Computed values

At the DFT (PBEsol) level, a mercury atom occupying a zinc lattice site in Zn$_2$Cd$_2$MgO$_5$ (space group I$\bar{4}$m2, #119) (1/10 substitution) shows an energy of substitution of 2.5 eV.